Simulation summary

surface reaction CH2CCHC(CH2)OH_ads → CH2CCHC(CH2)O_ads + H_ads on NiSi(010) terminated by both Ni and Si atoms (axis convention b < a < c); rev-vdW-DF2; O-H distance in the transition state (breaking bond) 1.21 Å; magnitude of the transition state's imaginary frequency (rigid slab) 1196 cm-1; net Bader charge on the adsorbate in the transition state -1.80 e; zero-point correction to the forward barrier -0.19 eV
surface reaction CH3CH2OH(ads) + F(ads) → CH3CH2O(ads) + HF(ads) on Ru(0001) bearing 11.8 preadsorbed F per nm², cell cross-section 1.02 nm^2; rev-vdW-DF2; O-H distance in the transition state (breaking bond) 1.71 Å; H-F distance in the transition state (forming bond) 0.96 Å; magnitude of the transition state's imaginary frequency (rigid slab) 44 cm-1; net Bader charge on the adsorbate in the transition state -0.24 e; zero-point correction to the forward barrier -0.06 eV